Pt₂Ni (space group I4/mmm, No. 139) by rVV10 → volume per atom 14.6 Å^3/atom